Q: What does r²SCAN+rVV10 give for Ba6BiSb2As (No. 14)?
A: The shear modulus is 8.0 GPa, the Young's modulus is 21.7 GPa, the Poisson ratio is 0.35, the density is 4.87 g/cm³, the hydrostatic bulk modulus is 22.9 GPa and the universal anisotropy index is 1.7.

Q: What does DFT-r2SCAN give for Ni8RhSe8 (No. 225)?
A: The mean Bader charge (Ni) is 0.34 e, the mean Bader charge (Rh) is 0.27 e and the mean Bader charge (Se) is -0.38 e.

Q: What does DFT-r2SCAN give for ZrPdIn5 (No. 123)?
A: The states at the Fermi level is 0.37 per eV per atom.

Task: estimate the DFT-r2SCAN result for TiNb3N4 (No. 221) (remark: metallic, and in good metals electrons carry most of the heat).
Answer: bulk over shear modulus 2.16, longitudinal sound speed 8.24 km/s, transverse sound speed 4.41 km/s, mean sound speed 4.92 km/s, Debye temperature 670 K and minimum lattice thermal conductivity 2.0 W/(m K)

Task: estimate the DFT-r2SCAN result for DyCo12B6 (No. 166).
Answer: volume 10 Å³ per atom

Q: What does DFT-r2SCAN give for KGaCr2O8 (No. 12)?
A: The gap slope with pressure is 10.9 meV/GPa, the calculated gap slope with log volume is -0.29 eV, the calculated least direct gap slope with log volume is -0.17 eV and the hydrostatic bulk modulus is 26.8 GPa.

Q: What does DFT-r2SCAN give for FePd2Pt (P4/mmm)?
A: The permittivity at 633 nm (ε1) is -11 and the permittivity at 633 nm (ε2) is 34.

Q: What does DFT-r2SCAN give for La5PtZn2 (No. 55)?
A: The mean Bader basin volume (La) is 27.0 Å³, the mean Bader basin volume (Pt) is 35.0 Å³ and the mean Bader basin volume (Zn) is 31.0 Å³.

Q: What does r²SCAN+rVV10 give for Cs3Na3CdCl8 (No. 166)?
A: The hole mass (in the ab plane) is 6.6 m_e and the hole mass (along c) is 42 m_e.

Task: estimate the r²SCAN+rVV10 shifted to the HSE06 gap result for Rb2KVS4 (No. 59).
Answer: calculated onset above band gap 0.24 eV, onset of direct absorption at 10 per μm 2.62 eV, direct absorption at 589 nm 0.00 per μm and efficiency of an ideal solar cell 0.5 μm thick by direct absorption 11.0 %

Q: What does DFT-r2SCAN give for Ta6MoCr (No. 139)?
A: The interband ε2 (0.5 eV) is 74, the interband ε2 (0.75 eV) is 31, the interband ε2 (1 eV) is 22, the interband ε2 (1.25 eV) is 20, the interband ε2 (1.5 eV) is 20 and the interband ε2 (2 eV) is 17.

Task: estimate the DFT-r2SCAN result for Zr5Nb (No. 65).
Answer: nearest neighbours (Zr–Nb) 2.83 Å and nearest neighbours (Zr–Zr) 3.10 Å

Task: estimate the DFT-r2SCAN result for La2Au15Sn2 (No. 166).
Answer: mean interband ε2 from 800 to 2500 nm 45

Task: estimate the DFT-r2SCAN result for CsAlF4·2H2O (No. 15).
Answer: shear modulus 12.6 GPa, Young's modulus 33.6 GPa, Poisson ratio 0.33, density 3.20 g/cm³, hydrostatic bulk modulus 31.3 GPa and universal anisotropy index 1.4

Task: estimate the DFT-r2SCAN result for BeGaAlSe4 (No. 82).
Answer: electrons per atom (filled shells, Ga 4s) 1.0, band centre from the valence band top (filled shells, Ga 4s) -6.87 eV, electrons per atom (filled shells, Ga 4p) 1.7, electrons per atom (filled shells, Al 3p) 1.6, electrons per atom (filled shells, Se 4p) 4.5 and band centre from the valence band top (filled shells, Se 4p) -2.40 eV

Q: What does DFT-r2SCAN give for ScZrAl4 (No. 216)?
A: The electrons per atom (filled shells, Sc 3d) is 1.9, the band centre from the Fermi level (filled shells, Sc 3d) is -1.55 eV, the electrons per atom (filled shells, Zr 4d) is 3.2, the band centre from the Fermi level (filled shells, Zr 4d) is -1.63 eV, the electrons per atom (filled shells, Al 3p) is 2.3 and the band centre from the Fermi level (filled shells, Al 3p) is -3.55 eV.